DFT results

Within LC-ωPBE, ordered CsBr₀.₇₅I₀.₂₅ (Cmmm) is found to have a calculated band gap of 9.94 eV.
CoAl₄ (I4/mmm) was studied in MS-B86bl, where its calculated band gap equals 0.00 eV.
Within BEEF-vdW, La10CuAu (I4/mmm) is found to have a calculated band gap of 0.00 eV.
Ba₂CdH₆ (Fm-3m) was studied in HSE06, where its calculated band gap equals 2.52 eV.